Computed values

## SnV(BO$_3$)$_2$ in R$\bar{3}$
HSE06 results
theoretical smallest direct band-gap energy E$_g$,dir: 2.32 eV

## LiFeCO$_3$F in Pnma
a learned potential, on a structure that the potential relaxed and DFT didn't results
mean atomic volume of the structure optimised with a machine-learned potential and not with DFT: 10.39 Å³/atom
ΔE$_f$ with both energy and relaxation from an ML potential instead of DFT: -1.905 eV per atom
MLIP energy above competing phases (MLIP-relaxed structure, no DFT relaxation): 168 meV/atom

## Ca$_5$Si$_2$Sb in I4/mcm
r2SCAN results
remark: the magnetic order is undecided
largest atomic magnetic moment: 0.05 μB
magnetization: 0.05 T
absolute spin polarisation at the Fermi level: 13 %

## cesium copper hafnium selenide (CsCuHfSe$_3$) in P2$_1$/m
HSE06 results
volume: 28.0 Å³/atom

## zirconium arsenide (ZrAs$_3$) in Pnma
r²SCAN+D4 results
total magnetic moment per atom: 0.00 Bohr magnetons per atom

## NaCa$_2$NTe in P4/mmm, face: (0 0 1)
a learned potential, on slabs that it relaxed and DFT didn't results
Wulff-averaged surface energy from slabs optimized by a machine learning interatomic potential without DFT relaxation: 0.79 J/m^2
relative area of the predominant {hkl} family on the equilibrium crystal shape (ECS), from MLIP-optimized slabs without DFT reoptimization: 51 %
flatness of the Wulff construction from slabs optimized with a machine-learned interatomic potential and not with DFT: 1
Wulff shape elongation (MLIP-relaxed slabs, no DFT relaxation): 1
sphericity of the equilibrium crystal shape from slabs relaxed with a machine-learning potential rather than DFT: 0.91
A({001})/A$_{total}$ in the Wulff construction (slabs relaxed by MLIP only, not DFT): 3 %

## lithium rhenium oxide (LiReO$_4$) in I4$_1$cd
HSE06 results
theoretical smallest direct band-gap energy E$_g$,dir: 5.73 eV

## CrFeCo$_3$RhSi$_2$ in Pmm2
r2SCAN results
bulk modulus: 231 GPa

## CoGa5O9 in P-3
r2SCAN results
total magnetic moment per atom: 0.00 Bohr magnetons per atom

## Cs$_2$AgYBr$_4$Cl$_2$ in I4/mmm, (213) surface plane
r²SCAN+rVV10 results
remark: perhaps lowered by a distortion
E$_{surf}$: 0.30 J/m^2

## TaPt$_2$ intermetallic in Immm
the RPA on formation and cohesion (on r²SCAN's orbitals) results
random-phase-approximation (RPA) formation energy: -0.80 eV per atom
cohesive energy E$_{coh}$ from ACFDT-RPA: 7.21 eV per atom

## Zr4Pt13Au3 in P-3m1
PBEsol results
heat of formation: -0.82 eV per atom

## barium aluminum tantalum oxide (Ba$_2$AlTaO$_6$) in Fm$\bar{3}$m
DD-r²SCANH with spin-orbit coupling results
excess of the smallest direct bandgap over the fundamental bandgap at the DD-r2SCANH level: 0.00 eV

## TiFePt$_2$ intermetallic in Pmmn
r2SCAN results
G-modulus: 78 GPa
Young's modulus E: 209 GPa

## Au$_2$GaGe$_3$As in Pmma
r2SCAN results
crystallographic density D$_x$: 8.32 g/cm³
decomposition energy (negative if stable): 64 meV/atom
cohesive energy: 3.52 eV per atom
electronic density of states at the Fermi level N(E$_F$): 0.20 per eV per atom

## zirconium carbide (Zr$_5$C$_4$) in R$\bar{3}$m
r2SCAN results
crystallographic density D$_x$: 6.39 g/cm³
decomposition energy (negative if stable): 51 meV/atom
cohesive energy: 7.45 eV per atom
electronic density of states at the Fermi level N(E$_F$): 0.36 per eV per atom